DFT results

## GaSn3 [Fm-3m], at 6 GPa
DFT-PBE results
remark: doubtful
density of states within about 0.2 eV of the Fermi energy: 0.579 states/eV per atom
average Fermi velocity: 11.13 10⁵ m/s

## Pb4PtRh [I422, No. 97], +6.75% shear strain between [001] and [110]
vdW-DF-cx results
density of states within about 0.2 eV of the Fermi energy: 0.585 states/eV per atom

## Ti4C3N [R-3m]
DFT-PBE results
density of states within about 0.2 eV of the Fermi energy: 0.209 states/eV per atom

## Sn3SiGe4 [P3m1, No. 156], +1% biaxial strain in the (0001) plane
DFT-PBE results
density of states within about 0.2 eV of the Fermi energy: 0.080 states/eV per atom
energy difference ΔE with respect to the unstrained lattice: 1.882 meV per atom
average in-plane stress (tensile positive): 1.155 GPa

## ScGe2InTe5 [P3m1, No. 156]
DFT-r2SCAN results
remark: doubtful
density of states within about 0.2 eV of the Fermi energy: 0.106 states/eV per atom

## SnSe2 [P6_3/mmc, No. 194]
PBE+D3(BJ) results
density of states within about 0.2 eV of the Fermi energy: 0.413 states/eV per atom
energy relative to the 1T phase: 196.3 meV per atom

## Sn5Ge3 [P-43m, No. 215], +2.4% biaxial strain in the (001) plane
LDA (VWN) results
density of states within about 0.2 eV of the Fermi energy: 0.093 states/eV per atom

## SnSi2CGe2 [Cm], +3.38% shear strain between [001] and [010]
PBE+SOC results
density of states within about 0.2 eV of the Fermi energy: 0.172 states/eV per atom